## ordered Sc0.125Al0.875N [Cm], As_Al, an ordered alloy, on the 2a site with 4 N neighbours at a mean 1.91 Å
DFT-HSE06 results
remark: a charge may not be stable; the host's gap may be too narrow
transition level above valence band (-2/-4): 5.19 eV
transition level below conduction band (-2/-4): 0.18 eV

## monoclinic HfO2, Hg_Hf, net spin 1 μB at charge -1 and 0 μB at charge -2
DFT-r2SCAN results
remark: this method missed its lab check
transition level above valence band (-1/-2): 0.92 eV
transition level below conduction band (-1/-2): 3.66 eV

## wurtzite CdSe [P63mc], Ge on Se's site
DD-RSH-CAM results
remark: spin-orbit coupling matters here, and is left out
transition level above valence band (+4/+2): 0.65 eV
transition level below conduction band (+4/+2): 1.45 eV
transition level above valence band (+2/0): 1.17 eV
transition level below conduction band (+2/0): 0.93 eV
transition level above valence band (0/-1): 1.58 eV
transition level below conduction band (0/-1): 0.52 eV

## AlN, Sr_Al, in its lowest form at each charge
DFT-r2SCAN results
remark: not checked against measurements
transition level above valence band (+1/0): 0.28 eV
pressure coefficient of the transition level's height above the valence band (+1/0): -2 meV/GPa
pressure coefficient of the transition level's depth below the conduction band (+1/0): 44 meV/GPa

## 4H-SiC [P63mc], Rh on Si's site, on the hexagonal site of Si, net spin 1 μB at charge 0 and 2 μB at charge -1
DFT-HSE06 results
transition level above valence band (0/-1): 2.14 eV
transition level below conduction band (0/-1): 1.00 eV

## ordered GeSe0.75S0.25 [P-1], Zr_Ge, an ordered alloy, on the 2i site with 1 S + 2 Se neighbours at a mean 2.53 Å
r²SCAN+rVV10 with HSE06 band edges results
remark: a lower state may be missing; less sure for a partly filled d or f shell
transition level above valence band (+2/+1): 0.56 eV
transition level below conduction band (+2/+1): 0.90 eV
transition level above valence band (+1/0): 1.12 eV
transition level below conduction band (+1/0): 0.34 eV

## beta-Si3N4, P_Si–H_i, net spin 1 μB at charge -1 and 0 μB at charge -2
HISS results
remark: it has rearranged away from the named sites; one charge is never the lowest (negative U); this method missed its lab check
transition level above valence band (-1/-2): 4.72 eV
transition level below conduction band (-1/-2): 1.91 eV

## monoclinic ZrO2 [P21/c], Tc_Zr, in its lowest form at each charge
DD-r²SCAN results
remark: not checked against measurements
transition level above valence band (+1/0): 2.20 eV
pressure coefficient of the transition level's height above the valence band (+1/0): 38 meV/GPa
pressure coefficient of the transition level's depth below the conduction band (+1/0): -36 meV/GPa

## an adatom of In on free-standing monolayer 1T-SnS2
dielectric-dependent range-separated hybrid r²SCAN results
remark: a shallow level, mostly set by the cell's size; depends on the cell's size; such values missed their lab check
transition level above valence band (+1/0): 2.64 eV
transition level below conduction band (+1/0): 0.95 eV
transition level relative to the vacuum level (+1/0): -5.39 eV

## zinc-blende Si0.5Ge0.5, vanadium in an interstitial position, an ordered alloy, net spin 2 μB at charge +1 and 1 μB at charge 0, in a metastable form at charge +1
DFT-r2SCAN results
remark: the spin is unsure; this method missed its lab check
transition level above valence band (+1/0): 0.54 eV
transition level below conduction band (+1/0): 0.24 eV

## A-La2O3, N_O–N_O, in its lowest form at each charge
DFT-r2SCAN results
remark: not checked against measurements
transition level above valence band (+3/+2): 1.70 eV
pressure coefficient of the transition level's height above the valence band (+3/+2): 9 meV/GPa
pressure coefficient of the transition level's depth below the conduction band (+3/+2): -7 meV/GPa

## N_O defect in amorphous InGaZnO4 with a low mass density of 5.53 g cm⁻³, at an O site originally bonded to Zn at 1.96 Å, In at 2.05 Å, In at 2.07 Å
DFT-HSE06 results
remark: a learned potential made the glass; not checked against measurements, and a related check on crystals missed; one site in one model; includes a lasting rearrangement of the glass
transition level above valence band (+1/-1): 1.30 eV

## Ge_Se in free-standing monolayer 2H-MoSe2
r²SCAN+rVV10 results
remark: such values missed their lab check
transition level above valence band (0/-1): 0.83 eV
transition level below conduction band (0/-1): 0.75 eV
transition level relative to the vacuum level (0/-1): -4.75 eV
transition level above valence band (-1/-2): 1.94 eV
transition level below conduction band (-1/-2): -0.37 eV
transition level relative to the vacuum level (-1/-2): -3.64 eV

## tungstenite (WS2) [P63/mmc], Nb_W
r²SCAN+rVV10 with HSE06 band edges + a hydrogenic model with r²SCAN's band mass results
remark: less sure for a partly filled d or f shell; this method missed its lab check
transition level above valence band (0/-1): 0.09 eV
transition level below conduction band (0/-1): 1.49 eV

## rutile GeO2 [P42/mnm], Co on Ge's site, in its lowest form at each charge
DFT-HSE06 results
remark: not checked against measurements
transition level above valence band (-1/-2): 3.14 eV
pressure coefficient of the transition level's height above the valence band (-1/-2): 49 meV/GPa
pressure coefficient of the transition level's depth below the conduction band (-1/-2): 4 meV/GPa

## ordered Hf0.5Zr0.5O2 [Cmmm], Cr_Hf
G0W0 from r²SCAN + r²SCAN relaxation energies results
remark: less sure for a partly filled d or f shell; the host's gap may be too narrow; not converged with the cell's size; not checked against measurements
transition level above valence band (+2/+1): 0.77 eV